formula  symmetry  functional  calculated bandgap [eV]
CaPb<sub>2</sub>ZnTe<sub>2</sub>O<sub>12</sub>  P-3  DFT-HSE06  2.76
LiCuP<sub>2</sub>S<sub>6</sub>  P4<sub>2</sub>/m  DFT-HSE06  2.45